DFT results

amorphous indium gallium zinc oxide with an atomic ratio of In:Ga:Zn = 2:2:1, O atom (bonded to 2 In and 1 Ga at 1.81 to 2.21 Å), defect-free quenched configuration #6 | LAK on r2SCAN geometries (remark: such values missed their lab check; a learned potential made the glass) | quadrupole coupling C_Q of ¹⁷O 4.55 MHz
a-InGaZnO4 model prepared by cooling at 270 K/ps, O atom (bonded to 1 In, 1 Ga and 1 Zn; 3.99 Å from the defect) at an O vacancy holding one H (charge -1; as H on metal; the missing O was bonded to 2 In and 1 Ga; nearest metals Ga at 1.6 Å, In at 2.1 Å, In at 2.7 Å, Ga at 3.5 Å and Ga at 3.6 Å) | HSE06 on r2SCAN geometries (remark: such values missed their lab check; a learned potential made the glass; it may ionize in a larger cell; metals trap two of the electrons, and in HSE06 such forms are almost never as stable as charge +1) | quadrupole coupling C_Q of ¹⁷O 5.03 MHz
amorphous indium gallium zinc oxide with an atomic ratio of In:Ga:Zn = 3:1:1, O atom (bonded to 3 In and 1 Ga at 1.91 to 2.62 Å), defect-free quenched configuration #1 | r2SCAN with semicore states (remark: such values missed their lab check; a learned potential made the glass) | quadrupole coupling C_Q of ¹⁷O 3.85 MHz
amorphous In-Ga mixed oxide with a molar In-to-Ga ratio of 3:1, O atom (bonded to 1 In and 2 Ga at 1.85 to 2.20 Å), defect-free quenched configuration #3 | r2SCAN with semicore states (remark: such values missed their lab check; a learned potential made the glass) | quadrupole coupling C_Q of ¹⁷O 4.46 MHz
amorphous In-Zn oxide (In:Zn = 1:1), O atom (neighbours Zn at 1.95 Å (which has 4 O), Zn at 1.96 Å (5 O), In at 2.14 Å (4 O), In at 2.62 Å (6 O); 2.73 Å from the defect) at interstitial H (charge -1; as H on metal; nearest metals In at 1.8 Å, Zn at 2.3 Å, Zn at 2.6 Å, Zn at 2.7 Å and In at 3.2 Å) | HSE06 on r2SCAN geometries (remark: such values missed their lab check; a learned potential made the glass; usually not the lowest form at this charge) | quadrupole coupling C_Q of ¹⁷O -1.42 MHz | field-gradient asymmetry η 0.57
amorphous indium gallium zinc oxide with an atomic ratio of In:Ga:Zn = 1:3:2, O atom (bonded to 1 In, 1 Ga and 2 Zn; 2.96 Å from the defect) at interstitial H (charge +1; as a hydroxyl; nearest metals Zn at 2.5 Å, In at 2.7 Å, Zn at 2.8 Å, Ga at 3.0 Å and Zn at 3.0 Å) | LAK on r2SCAN geometries (remark: such values missed their lab check; a learned potential made the glass) | quadrupole coupling C_Q of ¹⁷O -4.25 MHz
amorphous In-Ga oxide (In:Ga = 1:2), O atom (bonded to 1 In and 3 Ga; 3.25 Å from the defect) at interstitial H (charge +1; as a hydroxyl; nearest metals Ga at 2.3 Å, In at 2.5 Å, In at 2.5 Å, Ga at 2.7 Å and Ga at 2.9 Å) | HSE06 on r2SCAN geometries (remark: such values missed their lab check; a learned potential made the glass) | quadrupole coupling C_Q of ¹⁷O 2.56 MHz
amorphous In-Ga-Zn oxide (In:Ga:Zn = 4:1:1), O atom (bonded to 3 In and 1 Zn; 3.36 Å from the defect) at interstitial H (charge +1; as a hydroxyl; nearest metals In at 2.7 Å, In at 2.7 Å, In at 2.8 Å, In at 3.0 Å and In at 3.1 Å) | LAK on r2SCAN geometries (remark: such values missed their lab check; a learned potential made the glass; the structure isn't a minimum in HSE06; includes a lasting rearrangement of the glass) | quadrupole coupling C_Q of ¹⁷O -1.14 MHz
amorphous indium gallium zinc oxide with an atomic ratio of In:Ga:Zn = 5:1:6, O atom (bonded to 3 In and 1 Zn at 2.06 to 2.24 Å), defect-free quenched configuration #4 | HSE06 on r2SCAN geometries (remark: such values missed their lab check; a learned potential made the glass) | quadrupole coupling C_Q of ¹⁷O 2.34 MHz
amorphous indium gallium zinc oxide with an atomic ratio of In:Ga:Zn = 2:1:1, O atom (bonded to 3 In and 1 Ga; 3.26 Å from the defect) at interstitial H (charge -1; as a hydroxyl; nearest metals Zn at 2.3 Å, In at 2.6 Å, In at 2.7 Å, In at 3.0 Å and In at 3.0 Å) | LAK on r2SCAN geometries (remark: such values missed their lab check; a learned potential made the glass; it may ionize in a larger cell; metals trap two of the electrons, and in HSE06 such forms are almost never as stable as charge +1) | quadrupole coupling C_Q of ¹⁷O -3.17 MHz
amorphous In-Zn mixed oxide with a molar In-to-Zn ratio of 1:2, O atom (bonded to 4 Zn at 1.94 to 2.02 Å), defect-free quenched configuration #2 | LAK on r2SCAN geometries (remark: such values missed their lab check; a learned potential made the glass) | quadrupole coupling C_Q of ¹⁷O 2.76 MHz
amorphous In-Ga mixed oxide with a molar In-to-Ga ratio of 1:1, O atom (of a hydroxyl; neighbours Ga at 1.88 Å (which has 4 O), Ga at 2.12 Å (5 O), In at 2.39 Å (6 O); H at 0.999 Å; 1.0 Å from the defect) at interstitial H (charge +1; as a hydroxyl; nearest metals Ga at 2.3 Å, Ga at 2.3 Å, Ga at 2.5 Å, Ga at 2.9 Å and In at 3.2 Å) | HSE06 on r2SCAN geometries (remark: such values missed their lab check; a learned potential made the glass; the sign means little, as η is near 1) | quadrupole coupling C_Q of ¹⁷O -5.03 MHz | field-gradient asymmetry η 0.90